Calculated properties

formula, symmetry, system, functional, remark, result, lab value
orthorhombic AlCuRu2, Pmmm, -, HSE06 hybrid DFT, -, formation energy -0.06 eV atom⁻¹, -
hexagonal AgNbNi, P6_3/mmc, -, HSE06 hybrid DFT, -, density of states N(E) averaged over approximately E_F ± 0.2 eV 0.622 states/eV per atom, -
tetragonal As2B3Sb, I-4m2, +1% biaxial strain in the (001) plane, GW (G₀W₀@PBEsol), -, calculated E_g (direct) 1.352 eV, -
layered hexagonal MgMoN2, -, +1.5% biaxial strain in the (10-10) plane, DFT (PBEsol), without LO-TO splitting, top zone-centre optical mode 758 cm-1, -
VPtAl, F-43m, -, HSE12, -, conduction-band effective mass 0.36 mₑ, -
hexagonal ordered Al0.5In0.5Zr2C, P-6m2, -, HSE06 hybrid DFT, -, mean atomic volume 17.7 Å3/atom, -
orthorhombic Fe3In4RuSc4, Imm2, -, r2SCAN meta-GGA, doubtful: the cell isn't fully relaxed, mean atomic volume 18.4 Å3/atom, -
L12-ordered Au3Cu, -, -4.5% uniaxial strain along [111], PET-OMAD-S (machine-learned potential), -, wavenumber of the lowest-lying optical phonon at the Brillouin zone centre (negative if imaginary) 76.66 cm-1, -
rhombohedral Pb4SSnTe4, R3m, -, PET-OMAD-S (machine-learned potential), -, wavenumber of the lowest-lying optical phonon at the Brillouin zone centre (negative if imaginary) 30.86 cm-1; average lattice thermal conductivity at 300 K 1.059 W/m-K; lattice thermal conductivity perpendicular to the c axis at 300 K 0.998 W/m-K; lattice thermal conductivity κ_L along c at 300 K 1.180 W/m-K; average κ_L at 300 K (isotopically pure) 1.060 W/m-K, -
YLuNi2Sb2, P-4m2, -, HISS, doubtful: it includes the strain energy of another functional's geometry, mixing energy relative to YNiSb and LuNiSb in the F-43m structure 2.351 meV atom⁻¹, -
MgGa2O3Se, P1, -, MS-PBEl, -, mean atomic volume 15.8 Å3/atom, -
monoclinic AlCu2Ir, P2/m, -, r2SCAN meta-GGA, -, formation energy -0.35 eV atom⁻¹, -
Heusler Co2FeGe, Fm-3m, -, HSE06 hybrid DFT, -, density of states N(E) averaged over approximately E_F ± 0.2 eV 0.119 states/eV per atom; spin polarization ratio near the Fermi energy 99.88 %; largest on-site spin moment 3.309 μ_B, -
orthorhombic AgNa3O2, Ibam, -, rev-vdW-DF2, doubtful: it includes the strain energy of another functional's geometry, formation energy -1.17 eV atom⁻¹, -
tetragonal Ag2MgS4Si, I-4, -, PET-OMat-S (machine-learned potential), -, elastic stiffness c44 21.82 GPa; ν_H 0.357; polycrystalline longitudinal sound velocity 4.676 km/s; transverse sound velocity v_t of the polycrystalline aggregate 2.205 km/s; Debye temperature from elastic constants 263.3 K, -
tetragonal CaCuLa2, P4/mmm, -, mBEEF, doubtful, average band velocity magnitude at E_F 3.110 10⁵ m/s, -
LiFeF6, P312, on the lattice of LiRuF6, DD-PBE0, -, magnetic moment 0.38 μB/atom, -
spinel ZnGa2O4, Fd-3m, -1.5% uniaxial strain along [111], HSE06 hybrid DFT, -, calculated E_g (direct) 4.573 eV, -
monoclinic BiK2S4Y, P2/m, -, mBEEF, -, formation energy -1.53 eV atom⁻¹, -
orthorhombic MnNi4, Immm, -, r2SCAN meta-GGA, -, density of states N(E) averaged over approximately E_F ± 0.2 eV 0.731 states/eV per atom; spin polarization ratio near the Fermi energy -57.34 %; largest on-site spin moment 3.686 μ_B, "Ni0.8Mn0.2 (alloy): ordered moment 0.98 μB (for Mn, 96 K, in 20 kOe field, neutron diffuse scattering)"
orthorhombic AgAuCs4Cu2, Pmm2, -, MACE-MPA-0 (machine-learned potential), -, shear modulus (VRH average) 5.60 GPa; Hill Young's modulus E_H 14.46 GPa; highest Gamma-point phonon wavenumber of the calculated cell 169.8 cm-1; ν_H 0.290; polycrystalline longitudinal sound velocity 2.021 km/s; transverse sound velocity v_t of the polycrystalline aggregate 1.099 km/s, -
tetragonal LaP2Y, P4/mmm, -, HSE06 hybrid DFT, -, bulk modulus K 82 GPa, -
BaSbBiO6, P312, -, DFT (PBEsol), doubtful, direction-averaged hole mass m_h (harmonic mean) 4.409 mₑ, -
fluorite-type PtAl2, Fm-3m, -, TPSS, doubtful, density of states N(E) averaged over approximately E_F ± 0.4 eV 0.338 states/eV per atom, -
ZrRuNiSi2, I-4m2, -, DFT (PBEsol), -, ρ(300 K) 19.0 μΩ cm, -
tetragonal BaNiP2Rh, I-4m2, -, DFT (PBEsol), -, mean atomic volume 18.5 Å3/atom, -
orthorhombic GaInSe3, Cmc2_1, -, PET-OMat-S+D3(BJ) (machine-learned potential), -, shear modulus (VRH average) 13.36 GPa; Hill Young's modulus E_H 35.39 GPa; ν_H 0.325, -
rhombohedral LaNOSr, R3m, -, r2SCAN+D3(BJ), -, static relative permittivity 37.4, -
trigonal ordered Ba0.5Ca0.5AuP, P-3m1, -, PET-OMAD-S (machine-learned potential), -, formation energy -0.92 eV atom⁻¹, -
monoclinic Ba4Bi3PZn2, Cm, -, DFT (PBEsol), doubtful: the gap is so narrow that the bands may be inverted, conduction-band effective mass 0.54 mₑ, -
rhombohedral BaGa2H6, R3m, -, rVV10, doubtful, conduction-band effective mass 0.48 mₑ, -
tetragonal CuHfSi2, P4/nmm, +2.4% biaxial strain in the (001) plane, PET-OMat-S (machine-learned potential), without LO-TO splitting, top zone-centre optical mode 328 cm-1, -